Task: estimate the TASK result for an O vacancy plus H close to the interface between orthorhombic-phase Hf0.5Zr0.5O2(100) and amorphous SiO2 (5.9 Å from interface 1, on the orthorhombic Hf0.5Zr0.5O2 side) (remark: one site in one model; the passivant doesn't stay bonded at the defect; a nearby site is lower; a lower state of another sort isn't counted; its depth differs with its charge; the same calculation in HSE06 missed its lab check).
Answer: ε(+3/+1) − E_VBM (orthorhombic Hf0.5Zr0.5O2) 1.77 eV

Q: What does HSE06-D3(BJ)//r²SCAN+rVV10 give for the reaction O-SiCl3* + H2O + pyridine → O-SiCl2(OH)* + pyridine·HCl (co-reactant's ligand exchange; following O-H* + SiCl4 → O-SiCl3* + HCl; the grafted Si is bonded to one O of the surface) on α-cristobalite SiO2(101) with a single-silanol density of 4.9 nm⁻² (lateral cell size 1.63 nm²) (remark: the saddle covers only a later part of the step)?
A: The computed thin-slab Eg at the TS including surface states is 4.52 eV.

Q: What does transition-state theory with Eckart tunneling on r²SCAN-D4//ωB97X-D3(BJ) give for the oxidative addition IrCl(CO)2(g) + CH3CH2I(g) → Ir(C2H5)ClI(CO)2(g) (remark: the same calculation in ωB97M-V missed its lab check on rates; may be far slower at low pressure; backside and radical paths weren't searched)?
A: The log10 k_HPL at 100 °C (k in cm³/molecule/s) is -15.4, the log10 k_HPL at 200 °C (k in cm³/molecule/s) is -15.4, the log10 k_HPL at 300 °C (k in cm³/molecule/s) is -15.3 and the log10 k_HPL at 400 °C (k in cm³/molecule/s) is -15.3.

Task: estimate the HSE06 on r²SCAN geometries result for Ti hopping between interstitial positions in MoP in #187 (remark: not checked against measurements; a hybrid on so coarse a k-mesh is unreliable in a metal).
Answer: migration barrier within the (001) plane 0.69 eV

Q: What does rev-vdW-DF2 give for the dissociation of adsorbed SiHCl3 into adsorbed SiHCl2 and adsorbed Cl on the Si-terminated (111) surface of NiSi2 precovered with 8.7 Cl per nm² (lateral cell area: 1.15 nm²) (remark: this method missed its lab check on clean surfaces' barriers; the barrier may be too high, as the path starts above the reactants' lowest state; the surface itself rearranges; the layer rearranges into a higher form than its reference, and a lower one may exist)?
A: The energy of the activated complex relative to the reactant in the gas phase is 2.52 eV.

Task: estimate the PBEsol result for Sn diffusion along the coincidence interface of Mo(001) with TiN(001) (surface cell ratio 8:9, misorientation 45°, ε1 = -0.7% and ε2 = -0.7% in TiN) (remark: the same calculation in r2SCAN missed its lab check; an idealized interface).
Answer: energy barrier for migration along [010] of the pair formed by Sn on a Mo site and a Mo vacancy 2.41 eV, energy barrier for migration along [-100] of the pair formed by Sn on a Mo site and a Mo vacancy 2.41 eV, diffusion barrier of the Sn interstitial or interstitialcy along [010] 2.28 eV and diffusion barrier of the Sn interstitial or interstitialcy along [-100] 2.28 eV

Q: What does r²SCAN with half a core hole give for the mean spectrum of 8 random O atoms in amorphous indium gallium zinc oxide with an atomic ratio of In:Ga:Zn = 1:2:1 (defect-free, melt-quenched sample 8, broadened by 1 eV, energy scale aligned to the experimental peak of ZnO) (remark: not checked against measurements; a learned potential made the glass)?
A: The O K-edge XANES peak cross-section (only peak) is 0.99 Mb.

Task: estimate the r²SCAN result for Zn on In's site next to Zr on In's site in bixbyite In2O3 in Ia-3 (charge 0, on the In site with 6 O at 2.18 Å and the In site with 6 O at 2.13 to 2.23 Å).
Answer: average net Bader charge of 2 oxygen atoms at a distance of 1.4 Å from the defect centre -1.31 e, atoms-in-molecules (AIM) charge of one oxygen atom 2.5 Å from the defect's center -1.28 e, average net Bader charge of 2 oxygen atoms at a distance of 2.8 Å from the defect centre -1.31 e, atoms-in-molecules (AIM) charge of one oxygen atom 2.9 Å from the defect's center -1.33 e, atoms-in-molecules (AIM) charge of one indium atom 2.9 Å from the defect's center 1.94 e and atoms-in-molecules (AIM) charge of one oxygen atom 3.1 Å from the defect's center -1.32 e

Task: estimate the binary-encounter-Bethe (BEB) theory on G0W0 levels//ωB97X-D3(BJ) result for gaseous Sc(OH)(OiPr)2 (name: hydroxodiisopropoxoscandium) (remark: not checked against measurements).
Answer: total ionisation cross section σ_ion for 70 eV electrons 27.2 Å², total ionisation cross section σ_ion for 100 eV electrons 26.9 Å², total ionisation cross section σ_ion for 200 eV electrons 21.8 Å², total ionisation cross section σ_ion for 500 eV electrons 13.0 Å² and total ionisation cross section σ_ion for 1000 eV electrons 7.92 Å²

Q: What does rev-vdW-DF2//r²SCAN+rVV10 give for the etch step (*Ge)(*GeH)2Ge• + CH2F2(g) → (*Ge)(*GeH)2GeF + CH2F(g) (the dangling bond taking F from CH2F2) on slab of Ge(110) whose top-layer atoms are each capped with one H (1.36 nm² slab model) (remark: not checked against measurements)?
A: The adsorption energy of the pre-reaction complex (negative if exothermic) is -0.18 eV, the ΔE (separated reactants → separated products) is 0.46 eV, the E(adsorbed products) − E(separated reactants) is 0.34 eV and the desorption energy E_des of the volatile product is 0.11 eV.

Task: estimate the LC-ωPBE-D3(BJ)/SMD//B3LYP-D4 result for the HF-mediated cleavage, with H3PO4, of the Si–N bond in the SiO_xN_y cluster Si(OSiH3)2(NH2)–NHSiH3 in aqueous solution (3 more waters included explicitly, 1 mol dm⁻³ etchant with its components already associated, proceeds associatively) (remark: this method missed its lab check; probably overstates the barrier, as another protonated group would leave first; ωB97M-V's Si-N barriers are far below those from measured etch rates).
Answer: Δ‡G at 25 °C (greatest increase from the reactants or any preceding local minimum) 80.2 kJ mol⁻¹ and log10(k_Eyring/s⁻¹) per bond at 25 °C with 1 mol/L pre-associated etchant -1.3

Q: What does PBEsol ΔSCF on r²SCAN+rVV10 geometries give for a C atom (bonded to H and 2 C, and to Cu of the surface) of intact adsorbed hexafluoroacetylacetone (enol) on pristine Cu2O(111) (surface concentration Γ = 0.81 nm⁻²) (remark: not checked against measurements; another termination may be more stable; the surface is metastable, as it has a lower form; includes a rearrangement of the slab; at best metastable, as a reacted form is lower)?
A: The C 1s core-level shift (CLS) referenced to C bonded to H and 2 C atoms in gas-phase hexafluoroacetylacetone (Hhfac) is -2.12 eV.

Q: What does detailed balance with unit sticking on optB88-vdW//rev-vdW-DF2 give for Co(Me-amd)2 adsorbed on Co/Si-terminated CoSi2(110) (Me-amd: N,N'-dimethylacetamidinate) (remark: the same calculation in rev-vdW-DF2 missed its lab check on binding energies)?
A: The log10 of the desorption rate constant in s⁻¹ at 200 °C is -11.7, the log10 of the desorption rate constant in s⁻¹ at 300 °C is -5.3 and the log10 of the desorption rate constant in s⁻¹ at 400 °C is -0.9.

Task: estimate the ωB97X-D3(BJ) result for the formation of Si(CH2)(CH3)3 and H2 from Si(CH3)4 and a free H atom via gas-phase abstraction.
Answer: entropy change from separated reactants to the transition state on the doublet potential energy surface at 298 K and 1 bar -74.6 J/(mol K) and ZPE correction to the doublet barrier height measured from the isolated reactants -5.9 kJ mol⁻¹

Task: estimate the r²SCAN result for C replacing O paired with Si replacing Hf in o-HfO2 in #29 (charge +1, at a 4-fold site of O, C1 symmetry, local vibrational mode: the 4th highest of 4) (remark: its lab check passed, but had no case like this; may lie within the host's longitudinal optical band).
Answer: mode frequency (harmonic) 820 cm⁻¹, harmonic wavenumber ν̃ with the defect's carbon-12 atom replaced by carbon-13 816 cm⁻¹ and ω_harm (defect ²⁸Si → ³⁰Si) 812 cm⁻¹

Task: estimate the DD-PBE0 on HSE06 geometries result for O replacing N paired with the N vacancy in α-GaN (charge +1, spin 1/2, about Cs symmetry, nucleus: Ga with 2 N at 1.96 Å and 1 O at 2.10 Å, with the most spin).
Answer: CQ(⁶⁹Ga) 48.3 MHz and net spin within the atom's Voronoi cell 0.216 electrons

Q: What does PBEsol (partly with r²SCAN force constants) + T-matrix and Boltzmann transport give for a vacancy on Sb's site in AlSb in F-43m (charge +1, no free-carrier scattering, 1e20 defects/cm³) (remark: the same calculation in r2SCAN missed its lab check on dopants that give free carriers; the defect's scattering is probably a little low; a lower structure may have been missed; this charge state may not be the stable one; rough, as an atom is too loosely held to be harmonic)?
A: The average phonon-defect scattering rate at 0.5 THz is 0.72 ns⁻¹, the average phonon-defect scattering rate at 1 THz is 24 ns⁻¹, the average phonon-defect scattering rate at 1.5 THz is 100 ns⁻¹, the average phonon-defect scattering rate at 2 THz is 110 ns⁻¹ and the average phonon-defect scattering rate at 3 THz is 160 ns⁻¹.

Q: What does r²SCAN+rVV10 give for the reaction Si-O + CH3OH → Si-OCH3 + H-O of one molecule with one Si-O bond in a-HfSiO4 (at one 1.63 Å bond picked as typical, with the attacked Si bonded to 4 O, and the leaving O to 1 Si and 1 Hf at an angle of 137° to the bond, before the molecule comes) (remark: a learned potential made the glass)?
A: The atoms-in-molecules (AIM) charge on the Si undergoing attack is 3.24 e and the partial charge (Bader) on the leaving O is -1.51 e.

Task: estimate the r²SCAN result for Ga migration by the vacancy mechanism in Ti2AlN in P63/mmc (on Al's site, paired with a vacancy of Al) (remark: not checked against measurements).
Answer: solute–vacancy binding energy (positive = attractive) 0.08 eV

Task: estimate the PBEsol on HSE06 geometries result for W replacing Hf paired with the O vacancy in ordered Hf0.5Zr0.5O2 in #7 (polar orthorhombic phase, Hf and Zr in alternate (001) planes, charge +3, spin 1/2, on the O site with 2 Hf and 2 Zr at a mean 2.19 Å, about C1 symmetry, nucleus: W with 6 O at 1.81 to 2.13 Å, part of the defect and with the most spin).
Answer: net spin within the atom's Voronoi cell 0.629 electrons

Q: What does r²SCAN+rVV10//rev-vdW-DF2 give for the dissociation step *Al(CH3)3 → *Al(CH3)2 + *CH3 on Al/Mo(321) with 5.4 Al atoms per nm² already on the surface (lateral cell area: 1.11 nm²) (remark: the same calculation in rev-vdW-DF2 missed its lab check on clean surfaces' barriers; the barrier may be too low, as DFT didn't follow the whole path)?
A: The energy of the activated complex relative to the reactant in the gas phase is -1.83 eV.

Task: estimate the r²SCAN+rVV10 result for the reaction PH3(g) → PH2* + H* (dissociative adsorption; PH2 goes to the In rest atom and H to the In adatom) at an adatom and the nearest rest atom (bare In and bare In) on clean InN(0001) with a 2×2 In-adatom reconstruction (lateral cell area of 1.30 nm²) (remark: its electronic state is in doubt).
Answer: net Bader charge of the reacting P atom at the saddle point 0.81 e and net Bader charge of the reacting H atom at the saddle point -0.16 e

Task: estimate the binary-encounter-Bethe (BEB) theory on G0W0 levels//ωB97X-D3(BJ) result for gaseous NbOCl (name: chlorooxoniobium) (remark: not checked against measurements).
Answer: σ_max (total electron-impact ionization) 10.6 Å² and incident electron energy at maximum ionization cross section 72 eV

Task: estimate the rev-vdW-DF2 result for an ordered monolayer of the amine C4H11N (R-NH2 → RNH2*, R = butyl) on adsorbate-free W2N(001) (tetragonal, β-Mo2N prototype) (coverage 5.46 molecules nm⁻², 1 per surface cell) (remark: this kind of calculation missed its lab check; such tilts were far too large).
Answer: θ_tilt of the chains (vs surface normal) 19 deg

Task: estimate the rev-vdW-DF2 result for adsorbed CH3CH on Al-terminated Ni2Al3(10-11).
Answer: q_Bader(ads) -1.31 e, work function change upon adsorption at one adsorbate per 1.21 nm² 0.11 eV and wavenumber of the stiffest harmonic adsorbate mode 2941 cm⁻¹

Q: What does B3LYP-D4/C-PCM give for silicon–carbon bond rupture by HF together with a second HF in water for the Si(OSiH3)(OH)2–CH3 cluster representing a low-k organosilicate (3 more waters included explicitly, 1 mol dm⁻³ etchant with its components already associated, proceeds associatively) (remark: this method missed its lab check)?
A: The Gibbs energy change at 25 °C on going from the structure at the foot of the ωB97M-V barrier to the one at its top is 188.1 kJ mol⁻¹.

Task: estimate the RPBE on r²SCAN geometries result for La replacing Si in Ni2Si in #62 (remark: not checked against measurements).
Answer: La impurity formation energy, referenced to bulk La and bulk Si 3.17 eV

Q: What does r²SCAN give for an In atom (with a share of the trapped electrons; neighbours O at 2.09, 2.17 and 2.18 Å; nearest metal In at 2.84 Å; 2.15 Å from the defect) at an O vacancy holding one H (charge -1; as H on metal; the missing O was bonded to 2 In and 2 Zn; nearest metals In at 1.7 Å, Zn at 1.9 Å, In at 2.1 Å, Zn at 2.4 Å and Ga at 3.4 Å) in amorphous InGaZnO4 quenched at 3 K/ps (remark: a learned potential made the glass; it may ionize in a larger cell; metals trap two of the electrons, and in HSE06 such forms are almost never as stable as charge +1)?
A: The change in s-orbital occupation in the atomic sphere relative to the same atom in the defect-free structure is 0.18.

Task: estimate the HSE06 result for a Ga-site vacancy close to the interface of Si3N4 on the polar Al0.25Ga0.75N faces (IF 1, metal-face (0001) Al0.25Ga0.75N against Si3N4, depth 0.7 Å in Al0.25Ga0.75N, NN: 4 N) (remark: one site in one model).
Answer: M_tot (spin) for charge state -2 1 μ_B, minimum nitrogen–nitrogen separation across the vacancy in the -2 charge state 3.19 Å and highest Hirshfeld atomic spin density, on N, q = -2 0.72 μ_B

Q: What does r²SCAN ΔSCF on r²SCAN+rVV10 geometries give for a C atom (bonded to 3 H and Al, and to W of the surface; one of 3 alike) of intact adsorbed AlMe3 on W(110) (clean surface) (surface concentration Γ = 0.88 nm⁻²) (remark: its lab check passed, but had no case like this; at best metastable, as a reacted form is lower)?
A: The C 1s core-level binding energy (CLBE, Fermi-level reference, aligned to one measured peak) is 283.36 eV.

Task: estimate the ωB97M-V/SMD//B3LYP-D4 result for InF2(H2O)-NHIn(OH)2(H2O) (InN cluster model) + F⁻ at TS1 of aqueous In-N bond cleavage (3 further explicit waters, etchant at 1 mol/L, a path on which the metal first binds the new group; at this point: In-F forms).
Answer: In–N(leaving group) Wiberg bond index 0.44, intrinsic atomic orbital (IAO) charge on the In center 1.59 e, IAO-derived partial atomic charge on the N being displaced -1.00 e and bond order (Wiberg) of the nascent In–F bond 0.10

Q: What does HSE06 give for N_O near the SiO2/GaN polar-face interfaces (at 2.0 Å from interface 2 into amorphous SiO2 (GaN (000-1), N face, against SiO2), site bonded to 1 Ga plus 1 Si) (remark: one site in one model; this method missed its lab check)?
A: The U_eff (q = +1) is 0.79 eV and the U_eff (q = 0) is 0.45 eV.